DFT-r2SCAN run on RbCuC2 (P42/mmc, no. 131) finished: computed minimum direct band gap = 2.01 eV